Computed values

Task: estimate the r²SCAN on r²SCAN+rVV10 geometries result for a C atom (bonded to 3 H and Al, and to Si of the surface) of intact adsorbed AlMe2Cl on β-Si<sub>3</sub>N<sub>4</sub> (0001) surface without adsorbates (adsorbed at a surface density of 0.67 × 10¹⁴ per cm²) (remark: the surface is metastable, as it has a lower form; at best metastable, as a reacted form is lower).
Answer: Q<sub>Bader</sub> of C (ground state) -0.80 e, final-state Bader charge of C, including the core-hole charge -1.49 e and adsorbate Bader electron gain in the core-hole state (overstates charge transfer) 0.25

Task: estimate the r²SCAN on r²SCAN+rVV10 geometries result for a C atom (in C16H41HfN4; bonded to 3 H and C; C-C 1.52 Å) of reacted Hf(NEt2)4 (turned into C16H41HfN4 (with H from the slab, on O)) on amorphous SiO<sub>2</sub> with 4.1 OH groups/nm² (adsorbed at a surface density of 0.34 × 10¹⁴ per cm²) (remark: one small patch, and a learned potential made the glass; the surface is metastable, as it has a lower form; other products may be lower).
Answer: Q<sub>Bader</sub> of C (ground state) -0.03 e, final-state Bader charge of C, including the core-hole charge -1.11 e and adsorbate Bader electron gain in the core-hole state (overstates charge transfer) 0.05